DFT results

Within HSE06 hybrid DFT, In3GaP2Sb2 [#25] is found to have a theoretical minimum direct band gap of 0.442 eV.
Within MGGAC, Ga3AsSb2 [#156] is found to have a theoretical minimum direct band gap of 0.457 eV.
SnFBr [#129] was studied in GLLB-SC, where its theoretical minimum direct band gap equals 3.759 eV.
Within DFT (PBEsol), CsAgMgTe2 [I-4m2] is found to have a theoretical minimum direct band gap of 1.637 eV.
B4Al2N3P3 [C222] was studied in HSE06 hybrid DFT, where its theoretical minimum direct band gap equals 0.209 eV.
wurtzite-derived Mg2PN3 (uniaxial [001] strain of +0.5%) was studied in SCAN+rVV10, where its theoretical minimum direct band gap equals 5.022 eV.
Within r2SCAN50, Ca3NBi [#194] (in the Ca3NSb lattice) is found to have a theoretical minimum direct band gap of 3.046 eV.
CuAuZnGeTe4 [#82] was studied in HSE06 hybrid DFT (remark: doubtful), where its theoretical minimum direct band gap equals 0.434 eV.